{"compound": "sinoite (Si₂N₂O)", "system": "C-P pair (C_N–P_Si), in its lowest form at each charge", "method": "DFT-r2SCAN", "remark": "its two charges lie on unlike sites or axes; not checked against measurements", "(1+/0) level relative to the valence band maximum [eV]": 0.83, "dε(+1/0)/dP, referenced to the VBM [meV/GPa]": 12, "d(E_C − E_T)/dp, +1/0 level [meV/GPa]": 54}
{"compound": "surface reaction RhCl(PF₃)₂_ads → Rh(PF₃)₂_ads + Cl_ads on Rh(211) with 7.3 × 10¹⁴ cm⁻² of preadsorbed CO", "system": "1.78 nm² cell", "method": "RPBE//rev-vdW-DF2", "transition-state energy relative to the gas-phase reactant [eV]": -0.21}
{"compound": "a single Ru adatom on Cu(100) with Sn in a quarter of its top layer", "method": "RPBE", "remark": "not checked against measurements; a lower site may have been missed; the adatom is metastable, as it's lower once it enters or rearranges the surface; it may sink or react before it hops; the adatom is partly embedded, or the surface buckles under it; the added element's arrangement is assumed", "E_d (hopping, easiest direction) [eV]": 0.224}
{"compound": "SF₆ on a-HfO₂ with 6.7 F per nm²", "system": "coverage 0.84 per nm², intact", "method": "r2SCAN+rVV10", "remark": "one small patch, and a learned potential made the glass; the surface is metastable, as it has a lower form", "adsorbate net charge from Bader analysis [e]": -0.03, "change in vacuum level on adsorption [eV]": -0.31}
{"compound": "Si dangling bond (backed by two C and one N) with an added Cl near the nitrided SiO₂/4H-SiC(11-20) interface", "system": "0.7 Å into the 4H-SiC from interface 1", "method": "DFT-r2SCAN", "remark": "one site in one model; shallow levels aren't counted; a lower structure may be missing; includes a wider rearrangement of the stack", "stable charge state across the 4H-SiC band gap [e]": 0.00}
{"compound": "Sr,Ta co-doped antipolar orthorhombic Pbca ZrO₂ with 6.25% Sr and 12.5% Ta on the cation sites", "system": "stress-free, one quasi-random Zr26Ta4Sr2O64 cell", "method": "DFT-PBEsol", "remark": "not checked against measurements", "energy relative to the polar orthorhombic Pca2_1 phase [meV per formula unit]": -8.1}
{"compound": "one-third dissociated H₂S monolayer on zinc-blende ZnS(110) (one molecule per surface Zn, fragments SH and H)", "system": "band of the free S-H stretch of weakly hydrogen-bonded SH2 bonded to Zn (one mode per cell) at the reacting site after the step S-H* + HfCl4 → S-HfCl3* + HCl, 1.2 nm² cell", "method": "DFT-PBEsol", "remark": "the product may have lower forms", "ν̃_harm [cm-1]": 2579}
{"compound": "amorphous InZnO_x (In/Zn = 2/1)", "system": "In atom (bonded to 5 O; 3.51 Å from the defect) at an O vacancy holding two H (charge 0; as two H on metals; the missing O was bonded to 1 In and 2 Zn; nearest metals Zn at 2.0 Å, In at 2.1 Å, Zn at 2.3 Å, In at 3.4 Å and In at 3.4 Å)", "method": "DFT-r2SCAN", "remark": "not checked against measurements; a learned potential made the glass; with the core hole its sign may differ", "initial-state indium 1s core-electron binding energy minus its mean value in the film without defects [eV]": -0.05, "initial-state In 1s core-level binding energy shift relative to the same atom in the defect-free structure [eV]": -0.41}
{"compound": "praseodymium-doped ZrO₂ in the polar Pca2_1 phase, Pr on 6.25% of cation sites with compensating V_O on 1.56% of O sites", "system": "stress-free, one quasi-random Zr30Pr2O63 cell, uniform polarization reversal through the tetragonal structure", "method": "DFT-r2SCAN", "remark": "the same calculation in r2SCAN+rVV10 missed its lab check; real films switch at far lower fields", "ideal coercive field from the steepest point of the switching energy profile, forward [MV/cm]": 7.0, "intrinsic coercive field from the maximum slope of the switching path, backward [MV/cm]": 3.5}
{"compound": "Ir(111)-(2×2) with 0.25 ML of O in fcc sites", "system": "O atom (bonded to H and C, and to Ir of the surface; donating an H bond to O) of intact adsorbed tBuOH, coverage 0.98 per nm²", "method": "r2SCAN ΔSCF on r2SCAN+rVV10 geometries", "remark": "not checked against measurements", "core-level O 1s binding-energy shift (relative to O bonded to H and C in gaseous tBuOH, after adding the adsorbate-free surface's work function) [eV]": -0.30, "initial-state part of the O 1s shift (relative to O bonded to H and C in gaseous tBuOH, after adding the adsorbate-free surface's work function) [eV]": 2.65, "final-state (screening) part of the O 1s shift (relative to O bonded to H and C in gaseous tBuOH, after adding the adsorbate-free surface's work function) [eV]": -2.95}
{"compound": "CH₃CH₂I(ads) → CH₂CH₂I(ads) + H(ads) on Mo(110) at an I precoverage of 5.3 nm⁻²", "system": "1.12 nm² cell", "method": "rev-vdW-DF2", "remark": "this method missed its lab check on clean surfaces' barriers; the barrier may be too high, as the path starts above the reactants' lowest state; the clean surface's value is doubtful; the saddle is mainly another motion than the bond's breaking; further bonds break past the saddle", "ΔE_TS relative to the clean surface (gas-phase reference for both) [eV]": 1.13}
{"compound": "surface reaction CH₃OH_ads → CH₂OH_ads + H_ads on Ru(0001) with 2.9 × 10¹⁴ cm⁻² of preadsorbed CH₂CHCH₂", "system": "1.02 nm² cell", "method": "rev-vdW-DF2", "remark": "this method missed its lab check on clean surfaces' barriers; any barrier to entering the layer is left out", "transition-state energy relative to the gas-phase reactant [eV]": 0.24}